Bi at an Ru site in a-Ru50Zr50, site-averaged by PBEsol on r²SCAN geometries (remark: not checked against measurements; a learned potential made the glass; sites were chosen for an easy hop of the host's atom) → binding energy to a neighboring Ru vacancy (positive = attractive) 0.32 eV
orthorhombic RhSi (rhodium silicide) (Pnma, orthorhombic), interstitial C diffusion, parallel to [100], where diffusion is fastest by RPBE + harmonic transition-state theory on rescaled r²SCAN geometries and vibrations (remark: not checked against measurements) → log₁₀[D(100 °C)/(m² s⁻¹)] -20.7, log₁₀[D(400 °C)/(m² s⁻¹)] -14.2, log₁₀[D(800 °C)/(m² s⁻¹)] -11.3, Arrhenius activation energy E_a of diffusion at 400 °C 1.06 eV, base-10 logarithm of the Arrhenius prefactor for diffusion in m²/s at 400 °C -6.3